{"formula": "a-SiBCN containing 8 at.% H (Si28B24N54C8H10 cell)", "case": "one N2 molecule", "xc": "r2SCAN on r2SCAN+rVV10 geometries", "remark": "not checked against measurements; the glass is a bond-switching model; for the intact gas, which may also react with the glass; in some cells counted from a lower form of the glass, or what the saddle joins is unconfirmed, or the top is approximate, as no saddle converged", "median diffusion barrier over 5 cells (highest point on the lowest-barrier path through the glass, relative to the lowest-energy site) [eV]": 1.69}